With GGA-PBEsol, we obtain for monoclinic bismuth arsenide(100) surface [C2/m] (7.2 Å thick) a mean distance to the nearest neighbour of 2.701 Å, a distance between the film's outermost nuclei of 5.368 Å and a shortest distance between two atoms of 2.604 Å.
Calculations on cubic palladium monosilicide(001) surface [P213] (4.8 Å thick) with GGA-PBEsol yield a mean distance to the nearest neighbour of 2.460 Å, a distance between the film's outermost nuclei of 3.000 Å and a shortest distance between two atoms of 2.436 Å.
With GGA-PBE, we obtain for hexagonal N2NbTa(11-20) surface [P-6m2] (6.0 Å thick) a mean distance to the nearest neighbour of 2.070 Å, a distance between the film's outermost nuclei of 4.405 Å and a shortest distance between two atoms of 2.004 Å.
With GGA-PBE, we obtain for monoclinic Hg2SSe2Zn(010) surface [Cm] (4.2 Å thick) a mean distance to the nearest neighbour of 2.414 Å, a distance between the film's outermost nuclei of 2.629 Å and a shortest distance between two atoms of 2.297 Å.
With r2SCAN+D3(BJ), we obtain for an ultrathin sheet of α-tin monoxide [P4/nmm] (2-layer slab) a mean distance to the nearest neighbour of 2.222 Å, a height between the outermost atoms of 7.200 Å and a mean spacing of the layers of 4.862 Å.
Calculations on the (10-10) surface of AgZn2 [P63/mmc] (8.8 Å film) with r2SCAN meta-GGA yield a mean distance to the nearest neighbour of 2.572 Å, a distance between the film's outermost nuclei of 7.643 Å and a shortest distance between two atoms of 2.370 Å.
With GGA-PBEsol, we obtain for monoclinic Mg3O5Zn2(100) surface [C2/m] (13.0 Å thick) a mean distance to the nearest neighbour of 2.016 Å, a distance between the film's outermost nuclei of 12.06 Å and a shortest distance between two atoms of 1.865 Å.
Calculations on monoclinic cobalt monogermanide(100) surface (11.4 Å thick) with GGA-PBEsol yield a mean distance to the nearest neighbour of 2.341 Å, a distance between the film's outermost nuclei of 10.05 Å and a shortest distance between two atoms of 2.276 Å.
With PBE+D3(BJ), we obtain for an ultrathin sheet of monoclinic BrClCu [Cm] (1L nanosheet) a mean distance to the nearest neighbour of 2.329 Å, a height between the outermost atoms of 2.902 Å, a lattice constant a of 3.351 Å and a lattice constant b of 7.104 Å.
With GGA-PBE, we obtain for bcc iron(001) surface [Im-3m] (9.9 Å thick) a mean distance to the nearest neighbour of 2.441 Å, a distance between the film's outermost nuclei of 8.516 Å and a shortest distance between two atoms of 2.432 Å.
Calculations on cubic HgSr(110) surface [Pm-3m] (11.4 Å thick) with GGA-PBE yield a mean distance to the nearest neighbour of 3.391 Å, a distance between the film's outermost nuclei of 8.539 Å and a shortest distance between two atoms of 3.375 Å.
With GGA-PBE, we obtain for rhombohedral GST124(10-11) surface (7.5 Å thick) a mean distance to the nearest neighbour of 2.837 Å, a distance between the film's outermost nuclei of 8.128 Å and a shortest distance between two atoms of 2.741 Å.
Calculations on a (100) film of NbV (about 8 Å thick, with W for the outermost V) with GGA-PBE (remark: doubtful) yield a mean distance to the nearest neighbour of 2.604 Å, a height between the outermost atoms of 6.356 Å and a distance from a replaced site to the nearest atom of the rest of the film of 2.542 Å.
Calculations on orthorhombic Pt2Si2TiZr(100) surface [Pmn21] (7.7 Å thick) with r2SCAN meta-GGA yield a mean distance to the nearest neighbour of 2.488 Å, a distance between the film's outermost nuclei of 6.130 Å and a shortest distance between two atoms of 2.339 Å.
Calculations on an ultrathin sheet of rhombohedral CdPSe3 [R-3] (1L nanosheet) with rev-vdW-DF2 yield a mean distance to the nearest neighbour of 2.340 Å, a height between the outermost atoms of 3.584 Å and a lattice constant a of 6.555 Å.
With GGA-PBEsol, we obtain for monoclinic CoRh(001) surface [C2/m] (3.9 Å thick) a mean distance to the nearest neighbour of 2.453 Å, a distance between the film's outermost nuclei of 2.261 Å and a shortest distance between two atoms of 2.406 Å.
With GGA-PBEsol, we obtain for cubic AgLuOsY(110) surface [F-43m] (7.2 Å thick) a mean distance to the nearest neighbour of 2.876 Å, a distance between the film's outermost nuclei of 4.981 Å and a shortest distance between two atoms of 2.755 Å.
Calculations on rhombohedral dicalcium nitride(11-20) surface [R-3m] (5.4 Å thick) with GGA-PBE yield a mean distance to the nearest neighbour of 2.249 Å, a distance between the film's outermost nuclei of 3.524 Å and a shortest distance between two atoms of 2.192 Å.
With r2SCAN meta-GGA, we obtain for orthorhombic C3HfNbTa(010) surface [Imm2] (11.2 Å thick) a mean distance to the nearest neighbour of 2.191 Å, a distance between the film's outermost nuclei of 9.108 Å and a shortest distance between two atoms of 2.082 Å.
Calculations on B2 cobalt aluminide(110) surface [Pm-3m] (5.9 Å thick) with DFT-LDA yield a mean distance to the nearest neighbour of 2.388 Å, a distance between the film's outermost nuclei of 4.128 Å and a shortest distance between two atoms of 2.352 Å.
Calculations on an ultrathin sheet of orthorhombic antimony telluride [Pnma] (2-layer slab) with PBE+D3(BJ) yield a mean distance to the nearest neighbour of 2.903 Å, a height between the outermost atoms of 12.65 Å and a mean spacing of the layers of 6.701 Å.
Calculations on tetragonal sodium orthovanadate(100) surface [I-42m] (12.5 Å thick) with GGA-PBEsol yield a mean distance to the nearest neighbour of 1.912 Å, a distance between the film's outermost nuclei of 11.72 Å and a shortest distance between two atoms of 1.697 Å.
With DFT-LDA, we obtain for monoclinic zirconia(010) surface (5.2 Å thick) a mean distance to the nearest neighbour of 1.967 Å, a distance between the film's outermost nuclei of 4.141 Å and a shortest distance between two atoms of 1.917 Å.
With GGA-PBEsol, we obtain for tetragonal osmium dioxide(001) surface [P42/mnm] (11.2 Å thick) a mean distance to the nearest neighbour of 1.918 Å, a distance between the film's outermost nuclei of 9.324 Å and a shortest distance between two atoms of 1.837 Å.